At the HSE level, V_O + 2 H near the a-Al2O3/a-InGaZn4O7 interface (5.2 Å from interface 1 on the amorphous Al2O3 side) (remark: one site in one model; shallow levels aren't counted; the passivant doesn't stay bonded at the defect; includes a wider rearrangement of the stack) shows a stable charge state at the a-InGaZn4O7 VBM of 4 e and a q at EF = E_CBM of amorphous InGaZn4O7 of 2 e.